{"compound": "KNa2AuO2", "space_group": "Pnnm, no. 58", "method": "GGA-PBE", "shear elastic modulus [GPa]": 19, "elastic modulus (E) [GPa]": 47}
{"compound": "LiGdO2", "space_group": "Pnma", "method": "HSE", "average volume per atom [Å3/atom]": 12.9}
{"compound": "BeBrCl", "space_group": "Ima2, no. 46", "method": "HSE", "net spin moment [μB per atom]": 0.00}
{"compound": "Pa2InC", "space_group": "P6_3/mmc, no. 194", "method": "r²SCAN", "remark": "the magnetic order is undecided", "site magnetic moment (max.) [μ_B]": 0.13, "magnetisation μ0M [T]": 0.09, "absolute spin polarisation at the Fermi level [%]": 12, "energy change from FM to the most stable non-FM ordering [meV per magnetic atom]": 2}
{"compound": "K2PH2", "space_group": "Imm2, no. 44", "method": "HSE", "calculated direct band gap [eV]": 1.87}
{"compound": "AgTi2VSe6", "space_group": "P-31m, no. 162", "method": "r2SCAN+rVV10", "mass density [g/cm^3]": 5.59, "formation energy with respect to competing phases [meV atom⁻¹]": 23, "cohesive energy per atom [eV atom⁻¹]": 4.45, "total DOS at the Fermi energy [per eV per atom]": 0.30}
{"compound": "LiCrSe2", "space_group": "Fd-3m, no. 227", "method": "r²SCAN", "mass density [g/cm^3]": 4.89, "formation energy with respect to competing phases [meV atom⁻¹]": 22, "cohesive energy per atom [eV atom⁻¹]": 3.63}
{"compound": "YNi4CuSi3", "space_group": "Cmcm", "method": "r²SCAN", "mass density [g/cm^3]": 6.40, "formation energy with respect to competing phases [meV atom⁻¹]": 50, "cohesive energy per atom [eV atom⁻¹]": 5.13, "total DOS at the Fermi energy [per eV per atom]": 0.55}